formula; symmetry; case; method; remark; result
La-doped wurtzite AlN with La on 16.7% of cation sites; -; (0001) layer biaxially strained by -2%, one Al40La8N48 quasirandom cell, no configurational averaging; DFT (r2SCAN); the same calculation in r2SCAN+rVV10 missed its lab check; "in-plane optical dielectric constant (perpendicular to c) 5.10; out-of-plane optical dielectric constant (parallel to c) 5.27"
SiO2/Si0.75Ge0.25(110) stack with the Si0.75Ge0.25 coherently strained to silicon; -; model's 2 Si atoms bonded to three Si and one H in the Si0.75Ge0.25 in a stack; PBEsol on HSE06 geometries; "atoms' shifts narrowly missed their lab check; one small model of the interface; the frozen core made Si's shifts 12% too large in test molecules"; "mean initial-state Si 2p core-level shift (CLS), referenced to the average BE inside the Si0.75Ge0.25 -0.44 eV; lowest value of the initial-state Si 2p core-level shift (CLS) with the mean line inside the Si0.75Ge0.25 set to zero -0.54 eV; maximum initial-state Si 2p binding energy shift relative to the average line inside the Si0.75Ge0.25 -0.35 eV"
O⁻ + VBr⁺ ion-pair channel of gas-phase VOBr under electron impact; -; -; ωB97M-V//ωB97X-D3(BJ); "not checked against measurements; unsure, as CCSD(T) disagrees"; thermochemical threshold E_th(0 K) 12.20 eV
AlH⁺ formation from gas-phase AlHBr (e⁻ + AlHBr → AlH⁺ + Br + 2e⁻); -; -; r²SCAN-D4//ωB97X-D3(BJ); not checked against measurements; thermochemical threshold E_th(0 K) 11.36 eV
an isolated pair of neutral V and Te atoms; -; lowest electronic state found, positive if the Te end is positive; scalar-relativistic r²SCAN; -; "dipole moment at R = 1.3 Å -0.41 D; dipole moment at R = 1.4 Å -0.48 D; dipole moment at R = 1.5 Å -1.30 D; dipole moment at R = 1.6 Å -2.31 D; dipole moment at R = 1.8 Å -3.46 D; dipole moment at R = 2 Å -4.21 D"
TiN; No. 225; under equibiaxial tensile strain in the (110) plane, relaxed along the normal; DFT (r2SCAN); "not checked against measurements; run without spin, though a magnetic state lies lower at the highest stress; in r2SCAN an instability sets in before the peak"; "ideal biaxial tensile strength σ_id (first peak in true stress) 61.2 GPa; engineering strain at the ideal biaxial strength 24 %; ideal-strength-to-biaxial-modulus ratio 0.097"
gaseous Y(MeCp); -; name: (methylcyclopentadienyl)yttrium; ωB97X-D3(BJ); a ground state's spin is unsure; zero-point vibrational energy 3.055 eV
wurtzite GaN; P63mc; Si on Ga's site next to a vacancy of N, net spin 0 μB at charge +2 and 1 μB at charge +1; DFT (r2SCAN); "the pair isn't bound at some charges; such barriers missed their lab check, and real ones can be far lower"; "nonradiative electron capture barrier in the Marcus approximation, charge state +2 before capture 0.00 eV; hole capture barrier E_b (classical, CCD, initial charge state q = +1) 0.54 eV; Marcus barrier for hole capture in charge state +1 0.47 eV"